We ran hybrid DFT (HSE06) on TaMoSi (#189) and found that its average DOS within approximately ±0.4 eV of the Fermi level is 0.276 states/eV per atom.

When v_Ir^{0} in VIrO5 (#15) (28-atom cell, μi = μi(pure element)) is calculated with r²SCAN+D3(BJ), the defect formation enthalpy ΔHf is 6.4 eV.

When the RbKS(110) surface (#62) (thickness t = 10.6 Å) is calculated with N12-SX (remark: doubtful: it includes the strain energy of another functional's geometry), the surface energy per unit area is 0.3 J m⁻².

When In_Si in silicon diphosphate (#14) (site fraction 1/4) is calculated with DFT (r2SCAN), the energy of substitution is 5.5 eV.

When a neutral Y-on-In antisite (site 1 of 4) in MgY2In9 (P4/mmm) (24-atom cell) is calculated with WC, the average DOS within approximately ±0.4 eV of the Fermi level is 0.506 states/eV per atom.

We ran DFT (r2SCAN) on the GaSnBi(100) surface (#107) (thickness t = 12.0 Å) and found that its average nearest-neighbor distance ⟨dNN⟩ is 2.961 Å, its slab thickness between the outermost nuclei is 10.24 Å and its min. internuclear distance is 2.749 Å.

When TiCoNiZn (#216) is calculated with OFR2, the average DOS within approximately ±0.2 eV of the Fermi level is 0.872 states/eV per atom and the average Fermi velocity is 2.749 10⁵ m/s.

When Ta_Sc (site 3 of 3) in MgSc5Zn4 (#123) (site fraction 1/20) is calculated with DFT (r2SCAN), the average DOS within approximately ±0.4 eV of the Fermi level is 0.781 states/eV per atom.

We ran DFT (r2SCAN) on Mo substituting for Cr in HfCrAl6 (P4/mmm) (1 in 4) and found that its length of lattice vector a is 3.879 Å, its cell length c is 8.459 Å, its avg. dopant–NN distance (12 neighbors) is 2.780 Å and its volume change per atom is 0.302 %.

We ran PBEsol+DMFT on the W4Mo4Cr(010) surface (#69) (thickness t = 4.7 Å) and found that its computed VBM–CBM gap is 0.0 eV.

We ran rVV10 on Cu_i^{0} in LaHCl2 (#160) (periodic cell with 28 atoms) and found that its total magnetic moment per cell is 1 μB and its highest spin moment of any atom is 0.083 μB.

We ran DFT-PBEsol on Pt2Fe2NiSi2 (Cm) and found that its enthalpy of formation is -0.4 eV per atom.